Computed values

r²SCAN predicts that CaRhAl$_4$ (Pmma, #51) has an average interband dielectric loss factor ε″ over the 800–2500 nm band of 13. r2SCAN+U predicts that CaCo$_3$Si$_4$O$_{12}$ (P1, #1) has a nearest-neighbour Si–O distance of 1.59 angstrom, a nearest-neighbour Co–O distance of 2.01 angstrom and a nearest-neighbour Ca–O distance of 2.28 angstrom. r²SCAN predicts that MgTiCu$_2$ (P4/mmm, #123) has a Ti-3d N(E$_F$) per eV per Ti atom of 1.22 and a Cu-3d N(E$_F$) per eV per Cu atom of 0.10. r2SCAN+U gives Li$_2$MnHfO$_4$ (I$\bar{4}$m2, #119) a splitting between the top valence band and the next same-spin band of 0.62 eV. r²SCAN gives Nb$_5$Si$_2$As (I4/mcm, #140) a CIELAB lightness L* of 76, a CIELAB red-green coordinate a* of 1, a b* (CIELAB color) of 3 and a chroma (C*$_{ab}$) of 3. r²SCAN gives the 99Ru Mössbauer parameters of LaMoRuP$_2$ (I$\bar{4}$m2, #119) a Ru IS vs. Ru metal of -0.45 mm/s, an eQV_zz(Ru) of 0.68 mm/s, a principal component of the electric field gradient at the ruthenium site of 8.77 ×10²¹ V/m² and a quadrupole asymmetry parameter for ruthenium of 0.00. r²SCAN gives Rb$_3$OsH$_7$ (P4$_2$/mnm, #136) a ΔE$_{hull}$ of 0.0 meV per atom, a cohesive energy of the solid of 2.76 eV atom⁻¹, a mass density of 3.97 g/cm3 and a DFT+SOC formation energy of -0.330 eV atom⁻¹. HSE predicts that MnSn$_2$(BO$_3$)$_2$ (C2/m, #12) has a calculated bandgap energy of 2.67 eV. r2SCAN+rVV10 gives Ba2SrSn2Sb4 (C2/m) an interband part of Im ε(ω) at a photon energy of 0.5 eV of 8.2, an interband part of Im ε(ω) at a photon energy of 0.75 eV of 20, an interband part of Im ε(ω) at a photon energy of 1 eV of 22, an interband part of Im ε(ω) at a photon energy of 1.25 eV of 16, an interband part of Im ε(ω) at a photon energy of 1.5 eV of 13 and an interband part of Im ε(ω) at a photon energy of 2 eV of 14. r²SCAN predicts that Sr$_3$Al$_2$VO$_9$ (P$\bar{3}$m1, #164) has a shear modulus of 111 GPa, an elastic modulus (E) of 277 GPa, a Poisson's ratio (μ) of 0.25, a mass density of 5.17 g/cm3, a bulk modulus of elasticity of 181 GPa and a universal elastic anisotropy (A$_U$) of 0.21. r2SCAN+rVV10 predicts that CsLiPuBr6 (P-31c) has a formation energy from the elements of -1.73 eV atom⁻¹. r2SCAN+rVV10 gives Tl$_2$PaCl$_6$ (P2$_1$/c, #14) a net magnetization of 0.00 μ_B/atom.